When ScMnOs [Imma] is calculated with r2SCAN, the lowest E_f (antisite pair) is 0.56 eV.